First-principles data

Q: What does DFT-HSE06 give for V_P near the interface of Al2O3 with the In-terminated (001) face of InP (1.9 Å into the InP from interface 2, the lower cation-terminated (001) face of InP against Al2O3, at a site bonded to 4 In) (remark: one site in one model; one charge is only metastable; the defect moves or rebonds away from this site; includes a wider rearrangement of the stack; this method missed its lab check)?
A: The vertical level above valence band of InP (charge 0 to +1) is 1.39 eV, the relaxation energy after the vertical transition (charge 0 to +1) is 0.32 eV and the mass-weighted displacement ΔQ between the charge states (+1/0) is 3.2 amu^½ Å.